Task: estimate the rev-vdW-DF2 result for NbHfTe4 (P-6m2).
Answer: volume 28.5 Å3/atom

Task: estimate the PBE+D3(BJ) result for NbReSSe3 (P3m1).
Answer: volume 19.5 Å3/atom